Formula, Case, Functional, Remark, E_ad (negative values indicate attraction to the surface) [eV]
SiCl4 adsorbed on α-cristobalite SiO2(101) with 4.9 OCH3 per nm², "coverage 0.61 per nm², intact", rev-vdW-DF2//r2SCAN+rVV10, "not checked against measurements; distant slab atoms move, so it may depend on the cell's size; at best metastable, as a reacted form is lower in r2SCAN+rVV10", -0.29